Calculated properties

Compound	Space group	Case	Theory	Remark	Result
amorphous SiO2 surface with 4.1 OH groups per nm²	-	band of the Si-O stretch of OH bonded to Si (mixed with the motion of the slab's own bonds; the 2nd highest in wavenumber of 3 such; 2 modes per cell) at the reacting site after the step O-H* + HfCl4 → O-HfCl3* + HCl, 1.5 nm² cell	r2SCAN+rVV10	not checked against measurements; one small patch, and a learned potential made the glass; the product may have lower forms	infrared intensity (per cell, field normal to the surface) 43 km/mol
Ti substituting for Ni at the (110) twin boundary in MnP-type NiSi	-	one solute atom per 0.68 nm²	GGA-PBEsol	not checked against measurements; the fracture surfaces are metastable	Rice-Wang change in the work of separation per solute atom (negative if embrittling) (solute left where the cleavage finds it) -0.27 eV
h-BN	#194	defect pair of a magnesium dopant on a boron site and interstitial hydrogen, at the measured lattice, charge -1, spin 1/2, about Cs symmetry, nucleus: Mg with 4 N at 1.95 to 2.25 Å and 1 H at 2.07 Å, part of the defect, 2.36 Å from the atom with the most spin	HSE06	this charge is never the stable one; the isotropic part lacks core polarization	principal ²⁵Mg hyperfine value (smallest in size) -52.3 MHz; principal ²⁵Mg hyperfine value (middle in size) -52.3 MHz; principal ²⁵Mg hyperfine value (largest in size) -64.9 MHz
gaseous TiCp(OH)	-	name: (cyclopentadienyl)(hydroxo)titanium	G0W0@ωB97X-D3(BJ)//ωB97X-D3(BJ)	not checked against measurements	binding energy of occupied level 13 (counted from the highest, with levels of like energy grouped) 29.1 eV
SiH3N(CH3)2 adsorbed on Si-terminated MnP-type RhSi(011) (axes b < a < c) precovered with 12.6 Si per nm²	-	1.58 nm² cell	optB88-vdW//rev-vdW-DF2	the same calculation in rev-vdW-DF2 missed its lab check on clean surfaces; the search may have missed a lower arrangement of the layer	adsorption energy (negative if bound) -0.87 eV
monoclinic ZrO2	P21/c	Ge on Zr's site next to a vacancy of O, charge +1, spin 1/2, on the O site with 3 Zr at a mean 2.09 Å, about C1 symmetry, nucleus: O with 3 Zr at 2.04 to 2.21 Å, 2.81 Å from the atom with the most spin	r2SCAN on HSE06 geometries	this charge is never the stable one	quadrupole coupling eQVzz/h of ¹⁷O 1.20 MHz; net spin on the atom (in its Voronoi cell) 0.067 electrons
Pt(111) with adsorbed HCOOH	-	-	rev-vdW-DF2	this method missed its lab check	adsorption energy (negative if bound) -0.62 eV; formation energy (against H2O(g), CH4(g) and H2(g)) 1.35 eV
amorphous Ga-Zn-O with Ga:Zn = 2:1	-	O atom (neighbours Ga at 1.86 Å (which has 4 O), Ga at 1.87 Å (4 O), Zn at 1.98 Å (4 O); 2.4 Å from the defect) at an O vacancy (charge +2; the missing O was bonded to 2 Ga and 1 Zn; nearest metals Zn at 1.7 Å, Ga at 2.2 Å, Ga at 2.6 Å, Ga at 3.1 Å and Zn at 3.1 Å), 1 eV broadening, energy scale calibrated to ZnO's measured peak	r2SCAN with a full core hole	such values missed their lab check; a learned potential made the glass; includes a lasting rearrangement of the glass	onset of the O K-edge absorption (where the cross-section reaches 0.25 Mb) 532.92 eV; centroid of the O K-edge absorption (over 528 to 548 eV) 538.42 eV; peak energy of the O K-edge absorption (the only peak) 535.1 eV
ZrHfO4	#65	palladium dopant on a zirconium site, with the pure elements as reservoirs	HSE06	a hybrid suits this metal reservoir poorly; not checked against measurements	formation energy with Fermi level at valence band top (charge -4) 24.00 eV
BPSG with an atomic ratio B:P:Si = 3:2:14 (modeled as Si28B6P4O75)	-	reaction P=O + HCl → P(Cl)-OH of one molecule with one P=O bond, at one 1.45 Å bond picked as typical, with the attacked P bonded to O at 1.45, O at 1.56, O at 1.56 and O at 1.58 Å, and the double bond's O to 1 P	rev-vdW-DF2 on r2SCAN+rVV10 geometries	barely checked against measurements; the glass is a bond-switching model; probably about 0.2 eV too low, to judge by coupled cluster on molecules	activation barrier (from the molecule's lowest state beside the bond) 1.27 eV
parallel GaSe homobilayer undergoing a sliding-induced stacking transition from AbbA BccB to AbbA CaaC	-	under a vertical pressure of 1 GPa, sites lettered from the bottom, anions in capitals	rev-vdW-DF2	not checked against measurements; sensitive to the choice of valence shells	energy of a shear domain wall (Frenkel-Kontorova model) 0.834 eV/nm; energy of a tensile domain wall (Frenkel-Kontorova model) 1.339 eV/nm; width of a tensile domain wall (Frenkel-Kontorova model) 5.33 nm
aqueous-phase reaction Si(OH)3-Si(SiH3)(GeH3)2 + HF2⁻ (Si–Si cleavage, SiGe cluster model)	-	3 further explicit waters, etchant at 1 mol/L, associative path	ωB97M-V/C-PCM//B3LYP-D4	this method missed its lab check	Gibbs energy barrier at 25 °C (largest rise from the reactants or any minimum reached first) 53.2 kJ/mol; log10 of the Eyring rate per bond in s⁻¹ (25 °C, 1 mol/L of etchant) 3.5
zircon (ZrSiO4)	-	defect pair of a fluorine dopant on an oxygen site and an oxygen monovacancy, charge -2, spin 1/2, about Cs symmetry, nucleus: Si with 2 O at 1.73 Å and 1 Zr at 2.52 Å, 2.52 Å from the atom with the most spin	HSE06	the isotropic part lacks core polarization	isotropic ²⁹Si hyperfine coupling a 82.5 MHz; axial ²⁹Si hyperfine coupling b (A∥ = a + 2b) -13.7 MHz
TS for inward diffusion of O into FM Ni(111)	-	the most weakly bound atom of an adsorbed layer of 4.2 O atoms/nm² (2 per cell), with the others left on the surface, between its most stable site up to 2.15 Å deep and that 2.15 to 4.3 Å deep	rev-vdW-DF2	-	vibrational frequency of O in the fixed host (lower of two modes across the path) 698 cm⁻¹; vibrational frequency of O in the fixed host (higher of two modes across the path) 699 cm⁻¹
gas-phase dissociation B(NH2)(NHtBu)2⁺ → B(NHtBu)2 + NH2⁺	-	-	ωB97M-V//ωB97X-D3(BJ)	not checked against measurements	dissociation energy at 0 K 8.65 eV
Ge(100)-(2×1), with one H on each dimer atom	-	etch step (*Ge)2(*GeH)GeH + N2O(g) → (*Ge)2GeH-O-*GeH + N2(g) (N2O inserting O into the Ge-Ge dimer bond), 1.28 nm² cell	r2SCAN+rVV10	-	Ge-O distance at the transition state (a bond that the reaction forms, shorter of two) 2.34 Å; Ge-O distance at the transition state (a bond that the reaction forms, longer of two) 3.53 Å; Ge-Ge distance at the transition state (a bond that the reaction breaks) 3.07 Å; O-N distance at the transition state (a bond that the reaction breaks) 1.23 Å; lower bound on the transition state's imaginary frequency 267 cm-1
single hydrogen solute atom on a substitutional site 1.8 Å below the (100) surface of rhodium	-	H sits at the side of the vacancy, whose formation is included	RPBE on rescaled rev-vdW-DF2 geometries	the same calculation in rev-vdW-DF2 missed its lab check on pure metals	substitution energy (H taken from gaseous ½ H2, Rh returned to solid Rh) 1.08 eV; segregation energy (from the like site 3.7 Å deep, negative if this site is favored) -0.68 eV
Si(100)(2×1) with 0.5 ML OH and 0.5 ML H paired on each dimer, with OH confined to one side of the row	-	S atom (in a molecule with no bond to the surface; bonded to 3 O and C; accepting an H bond from O) of intact adsorbed MeSO3H, coverage 0.85 per nm²	PBEsol ΔSCF on r2SCAN+rVV10 geometries	its lab check passed, but had no case like this; the surface is metastable, as it has a lower form; at best metastable, as a reacted form is lower	core-level S 2p3/2 binding energy (from the vacuum level of the adsorbate-free surface, calibrated to one measured line) 173.17 eV
H-terminated 4H-SiC(0001) (one H per top Si) with 3.1 H per nm² replaced by Br	-	0.98 nm² cell	HSE06//r2SCAN+rVV10	on the hexagonally stacked one of this polytype's two terraces; r2SCAN+rVV10 missed its lab check on level shifts	shift of the vacuum level from the unmodified surface (against the potential deep in the slab) 0.40 eV
Si-decorated Σ7 twist boundary on (111) in face-centered cubic Cu	-	substituting for Cu, 0.86 solute atoms per nm²	r²SCAN	the solute changed the boundary's structure	shortest Si-Cu distance 2.43 Å; Bader charge of the Si solute 0.10 e; expansion normal to the boundary, relative to the clean one 0.00 Å
Al(CH3CH(CH2)CH3)2(Me-amd) on Al/Ru-terminated RuAl(110)	-	Me-amd: N,N'-dimethylacetamidinate	rev-vdW-DF2	this method missed its lab check on binding energies	harmonic free energy of adsorption at 10 Pa (200 °C) -0.96 eV; harmonic free energy of adsorption at 10 Pa (300 °C) -0.59 eV; harmonic free energy of adsorption at 10 Pa (400 °C) -0.23 eV
Al(dmap)(CH3) adsorbed on Al/Cu-terminated θ-CuAl2(101)	-	dmap: 1-dimethylamino-2-propoxide	rev-vdW-DF2	-	shortest bond from adsorbate Al to surface Cu 2.37 Å; shortest bond from adsorbate Al to surface Al 2.89 Å; shortest bond from adsorbate O to surface Al 1.88 Å; Al-C bond length within the adsorbate 1.98 Å; longest C-C bond length within the adsorbate 1.54 Å; Al-O bond length within the adsorbate 1.90 Å
MoF5(ads) → MoF4(ads) + F(ads) on Mo3Si(110) (Si termination, Si precoverage 17.7 nm⁻²)	-	1.35 nm² cell	harmonic transition-state theory on r2SCAN+rVV10//rev-vdW-DF2	the same calculation in rev-vdW-DF2 missed its lab check on clean surfaces' barriers; the surface itself rearranges; the barrier may be too high, as the path starts above the reactants' lowest state; the search may have missed a lower arrangement of the layer; the barrier may be too low, as DFT didn't follow the whole path	log10 of the forward rate constant in s⁻¹ (200 °C) 7.7; log10 of the forward rate constant in s⁻¹ (300 °C) 8.6; log10 of the forward rate constant in s⁻¹ (400 °C) 9.2; log10 of the backward rate constant in s⁻¹ (300 °C, per site at unit coverages) 4.0
amorphous Al2O3 with an amorphous HfO2 overlayer	-	Hf atom (bonded to 6 O at 1.99 to 2.23 Å; 4.7 Å from the defect's centre; 1.6 Å into the amorphous HfO2 from the interface) at an O vacancy with added H (charge +3; 1.2 Å into the amorphous HfO2 from the interface) in a stack	HSE06 ΔSCF	atoms' shifts narrowly missed their lab check; one small model of the interface; includes a wider rearrangement of the stack; atoms move off their sites; the passivant doesn't stay bonded at the defect; the frozen core made Hf's shifts 21% too large in test molecules	core-level Hf 4f binding-energy shift (relative to the same atom without the defect) 0.22 eV